Simulation summary

[r2SCAN+rVV10] α-Cs3Sb2Cl9 (P-3m1): formation energy = -1.72 eV per atom
[r2SCAN meta-GGA] UIr₂AlSi (P4/nmm): volume = 17.2 Å³ per atom
[r2SCAN meta-GGA] Li₂MnTeO₆ (P3̄1c): calculated band gap = 2.78 eV
[DFT (PBE)] InAlO3 (Pnma): calculated least direct gap = 2.29 eV
[r2SCAN meta-GGA] Yb₃Tl (Pm3̄m): calculated band gap = 0.00 eV
[r2SCAN+rVV10] Tl2GdInTe4 (I-42m): volume = 33.2 Å³ per atom
[r2SCAN meta-GGA] AgIO3 (Pnma): density = 6.10 g/cm³, energy above competing phases = 21 meV/atom, cohesive energy = 2.83 eV/atom; vs measured: AgIO3 (orthorhombic, Pca21): density = 5.89 g/cm³
[r2SCAN+rVV10] Ra4Ba2Au3As3 (I4/mmm): shear modulus = 24 GPa, Young's modulus = 59 GPa
[DFT (PBE)] YRh₄Si₂ (P4₂/mnm): magnetic moment = 0.00 μB per atom
[r2SCAN meta-GGA] orthorhombic Y2TiO5 (Pnma), (210) surface: ionization energy = 6.58 eV
[r2SCAN meta-GGA] Mg₂MnMoO₆ (R3): formation energy = -2.42 eV per atom
[DFT (PBEsol)] NaSr2RhO6 (P21/c): calculated band gap = 0.00 eV
[r2SCAN meta-GGA] ZnTh2TiP2N8 (C2): calculated band gap = 1.95 eV
[r2SCAN+U] Ni₉O₈(O₂) (P3̄m1): formation energy = -1.15 eV per atom
[r2SCAN+rVV10] NiBr₄ (P3̄m1) (remark: the magnetic order is undecided): magnetic moment = 0.40 μB per atom
[a test of r2SCAN's magnetic order (no splitting calculated)] Rb2CuCl4 (Cmce): mean altermagnetic splitting in HSE06 = 0.000 eV
[r2SCAN+U] MnF₂ (P2₁/c): density = 4.20 g/cm³, energy above competing phases = 11 meV/atom; vs measured: MnF2 (P42/mnm): density = 3.98 g/cm³ (given as specific gravity)
[DFT (PBE)] SrCa3 (Fm-3m): calculated band gap = 0.00 eV
[r2SCAN meta-GGA] LiLuZrPt (F-43m): formation energy = -0.59 eV per atom
[r2SCAN meta-GGA] RbBrCl₂ (P6₂22): magnetic moment = 0.00 μB per atom
[r2SCAN meta-GGA] Gd2Ru6BC (Fm-3m): density = 10.78 g/cm³, cohesive energy = 6.18 eV/atom, states at Fermi level = 0.68 per eV per atom
[HSEsol] BaLu₂Se₄ (P2/m): calculated least direct gap = 1.77 eV, density = 6.28 g/cm³; vs measured: BaLu2Se4 (CaFe2O4 type, Pnma): density = 6.97 g/cm³ (X-ray)
[DFT (PBE)] KSrCoH₆ (P6₃mc): volume = 11.7 Å³ per atom
[r2SCAN meta-GGA] RhPtAl₂ (P4/mmm): formation energy = -1.07 eV per atom
[HSE06 hybrid DFT] Cs4ZrSnBi4 (I222): calculated band gap = 0.60 eV
[DFT (PBE)] Cs₃Pt₃In (C2/m): volume = 36.3 Å³ per atom
[G0W0 with the Bethe-Salpeter equation (from r2SCAN)] SrCa₃B₁₆O₂₈ (Pm): calculated optical gap by G0W0 and the Bethe-Salpeter equation = 9.46 eV, calculated binding energy of the exciton that the optical gap counts = 1.24 eV
[HSE06 hybrid DFT] Zn₄MnTe₅ (I4̄): calculated least direct gap = 2.54 eV
[r2SCAN meta-GGA] RbBaGdH6 (P-3) (remark: the magnetic order is undecided): largest atomic moment = 6.83 μB, magnetisation = 0.51 T, lead of parallel spins over the best other order = 0.0 meV per magnetic atom
[r2SCAN+U+rVV10] TlVCl₃ (P6₃/mmc): density = 4.93 g/cm³, energy above competing phases = -17 meV/atom
[HSE06+D3] AlSiTe₃ (R3̄): volume = 26.7 Å³ per atom
[r2SCAN meta-GGA] GdCrB₄ (Cmmm): volume = 10.0 Å³ per atom